DFT results

With r2SCAN, we obtain for LaPtNAs (P4/nmm) a calculated density of 9.684 g/cm3, a ⟨d_NN⟩ of 2.134 angstrom, a lattice parameter a of 4.148 angstrom, a c of 8.430 angstrom and an average of the 4 shortest interatomic distances from the Pt site of 2.483 angstrom.
With rev-vdW-DF2, we obtain for SnPtS4 (P3m1, No. 156) (SL with (m, n) = (1, 1)) a Tr(κ_L)/3 at 300 K of 28.53 W m⁻¹ K⁻¹, a lattice contribution to the thermal conductivity normal to the c axis at 300 K of 42.25 W m⁻¹ K⁻¹, a lattice thermal conductivity in the c direction at 300 K of 1.073 W m⁻¹ K⁻¹ and an average lattice thermal conductivity of the isotopically pure crystal at 300 K of 29.32 W m⁻¹ K⁻¹.
With r2SCAN, we obtain for KSrAs (F-43m, No. 216) a hole effective mass (harmonic mean over directions) of 1.367 m_0.
With HISS+SOC, we obtain for Y2NaAgS4 (Pm, No. 6) a calculated E_gap of 3.65 eV.
With r²SCAN+D3(BJ), we obtain for Ba4Sb3AsO14 (C2/m) (remark: doubtful: it includes the strain energy of another functional's geometry) a mixing energy relative to Ba2Sb2O7 and Ba2As2O7 in the Imma structure of -9.213 meV per atom.
Calculations on InPOTeSe2 (P1, No. 1) with PBEsol yield a static dielectric constant κ of 11.9.
With GW (G0W0 from HSE06), we obtain for AlSbO4 (Cmcm, No. 63) a calculated E_gap of 4.22 eV.
With HSE06, we obtain for Ag3Sc2InSe6 (C2/m, No. 12) a calculated E_gap of 1.91 eV.